DFT results

| Formula | Symmetry | Case | Theory | Remark | Result |
|---|---|---|---|---|---|
| Zr3Cu4Al2 | C2/m | (001) surface, 14.1 Å film | HSE06 hybrid DFT | - | density of states N(E) averaged over approximately EF ± 0.2 eV 0.526 states/eV per atom |
| Pd3Au4 (010) | Immm, no. 71 | 5.9 Å thick film | DFT (PBEsol) | - | density of states N(E) averaged over approximately EF ± 0.2 eV 0.824 states/eV per atom |
| BaSrRhGe | R3m, no. 160 | - | DFT (PBEsol) | - | density of states N(E) averaged over approximately EF ± 0.2 eV 1.083 states/eV per atom; VRH shear modulus G 7.58 GPa; Hill-averaged Young's modulus 20.52 GPa; elastic stiffness constant C11 63.51 GPa; elastic stiffness constant C12 33.98 GPa; elastic stiffness constant C13 5.46 GPa |
| Ti4AuAsN2 (11-20) | P-6m2, no. 187 | 7.7 Å thick film | DFT (PBEsol) | - | density of states N(E) averaged over approximately EF ± 0.2 eV 0.554 states/eV per atom |
| Ti2Mo2Rh (110) | I4/mmm, no. 139 | 8.8 Å thick film | r2SCAN meta-GGA | - | density of states N(E) averaged over approximately EF ± 0.2 eV 0.745 states/eV per atom |
| Mg2La3Pt2AuIn (010) | Amm2, no. 38 | 13.2 Å thick film | AM05 | - | density of states N(E) averaged over approximately EF ± 0.2 eV 0.803 states/eV per atom |
| La2Ru2Ga2C (010) | C2/m, no. 12 | 10.6 Å thick film | r2SCAN meta-GGA | - | density of states N(E) averaged over approximately EF ± 0.2 eV 0.639 states/eV per atom |
| Ni3Bi2Te2 | C2/m | (001) surface, 11.5 Å film | r2SCAN meta-GGA | - | density of states N(E) averaged over approximately EF ± 0.2 eV 0.613 states/eV per atom |
| In2Sn | C2/m | - | BEEF-vdW | - | density of states N(E) averaged over approximately EF ± 0.2 eV 0.467 states/eV per atom |
| CoPt3 (110) | Pmmm, no. 47 | 6.6 Å thick film | HSE06 hybrid DFT | - | density of states N(E) averaged over approximately EF ± 0.2 eV 0.435 states/eV per atom; largest local spin magnetic moment μ_spin 2.570 μB |
| FeCo4Pt | P6/mmm, no. 191 | - | PBEsol+SOC | - | density of states N(E) averaged over approximately EF ± 0.2 eV 0.810 states/eV per atom; largest local spin magnetic moment μ_spin 2.627 μB; highest atom-resolved orbital moment mL in absolute value 0.073 μB |
| MnAl6Si2 | P-62m | - | BEEF-vdW | - | density of states N(E) averaged over approximately EF ± 0.2 eV 0.323 states/eV per atom |
| TiW2AgAl5 | Fmm2 | (010) surface, 20.2 Å film | SG4 | - | density of states N(E) averaged over approximately EF ± 0.2 eV 0.710 states/eV per atom |
| Rh2Ni3 (001) | Immm, no. 71 | 12.8 Å thick film | r2SCAN+rVV10 | - | density of states N(E) averaged over approximately EF ± 0.2 eV 0.904 states/eV per atom; spin polarization near EF -58.24 %; largest local spin magnetic moment μ_spin 1.142 μB |
| Mg3Y2Cu (10-10) | P6_3/mmc, no. 194 | 15.2 Å thick film | r2SCAN+SOC | - | density of states N(E) averaged over approximately EF ± 0.2 eV 0.837 states/eV per atom |
| HfVO4 (001) | P2_1/c, no. 14 | 4.9 Å thick film | DFT (PBEsol) | - | density of states N(E) averaged over approximately EF ± 0.2 eV 0.215 states/eV per atom; spin polarization near EF 62.28 %; largest local spin magnetic moment μ_spin 0.636 μB |
| ZrTiN2 | C2/m | (010) surface, 6.2 Å film | DFT (PBEsol) | - | density of states N(E) averaged over approximately EF ± 0.2 eV 0.471 states/eV per atom |
| Y5Bi4Se | I4/m, no. 87 | - | r2SCAN+D3(BJ)-ATM+SOC | - | density of states N(E) averaged over approximately EF ± 0.2 eV 0.247 states/eV per atom |
| Ta6Mo5Co | Immm | (001) surface, 6.7 Å film | PBEsol+SOC | - | density of states N(E) averaged over approximately EF ± 0.2 eV 1.076 states/eV per atom; largest local spin magnetic moment μ_spin 1.012 μB; highest atom-resolved orbital moment mL in absolute value 0.074 μB |
| CrRu2Zn (110) | P4/mmm, no. 123 | 4.1 Å thick film | HISS | - | density of states N(E) averaged over approximately EF ± 0.2 eV 0.304 states/eV per atom |
| IrAl3 | P63/mmc | (0001) surface, 7.7 Å film | r2SCAN+rVV10 | - | density of states N(E) averaged over approximately EF ± 0.2 eV 0.611 states/eV per atom |
| BaY4In5 | P4/mmm | (110) surface, 8.0 Å film | r2SCAN+SOC | - | density of states N(E) averaged over approximately EF ± 0.2 eV 0.827 states/eV per atom |
| ScHf4Zn5 (110) | P4/mmm, no. 123 | 4.6 Å thick film | HSE06 hybrid DFT | - | density of states N(E) averaged over approximately EF ± 0.2 eV 0.691 states/eV per atom |
| V2In (110) | I4/mmm, no. 139 | 11.2 Å thick film | DFT-LDA | - | density of states N(E) averaged over approximately EF ± 0.2 eV 1.103 states/eV per atom |
| CuTeSe (110) | P2_13, no. 198 | 8.9 Å thick film | rev-vdW-DF2 | - | density of states N(E) averaged over approximately EF ± 0.2 eV 0.520 states/eV per atom |
| Pd8Te | - | (110) film, about 12 Å thick, with Cu for the outermost Pd | HSE06 hybrid DFT | - | density of states N(E) averaged over approximately EF ± 0.2 eV 0.335 states/eV per atom |
| Ti3TaIn2 (110) | P4/mmm, no. 123 | 4.6 Å thick film | DFT (PBEsol) | - | density of states N(E) averaged over approximately EF ± 0.2 eV 1.522 states/eV per atom |
| Y2Pt6P | R-3m | (0001) surface, 17.0 Å film | HSE03 | - | density of states N(E) averaged over approximately EF ± 0.2 eV 0.271 states/eV per atom |
| La5FeAg2 (010) | Pbam, no. 55 | 6.1 Å thick film | MS-PBEl | doubtful | density of states N(E) averaged over approximately EF ± 0.2 eV 1.029 states/eV per atom |
| Rh2Cu2Zn3 (0001) | R-3m, no. 166 | 18.1 Å thick film | MS-PBEl | - | density of states N(E) averaged over approximately EF ± 0.2 eV 0.523 states/eV per atom |
| Mg2Sc3Pd4 | - | (0001) film, about 9 Å thick (on the ordered crystal's own axes), with Hf for the outermost Sc | HSEsol | - | density of states N(E) averaged over approximately EF ± 0.2 eV 0.666 states/eV per atom |
| ZrMo3C2N2 (010) | C2/m, no. 12 | 5.9 Å thick film | HSE06 hybrid DFT | - | density of states N(E) averaged over approximately EF ± 0.2 eV 0.425 states/eV per atom |